B3LYP-D4/C-PCM gives the second transition state in the aqueous cleavage of the Si-Sb bond of Si(OH)3-SbH2 (a cluster model of antimony-doped silicon) by water (3 further explicit waters, in pure water, associative path; at this point: Si-Sb breaks and H transfer) a Si–Sb distance to the leaving group of 3.309 Å and an imaginary frequency magnitude of 94 cm⁻¹.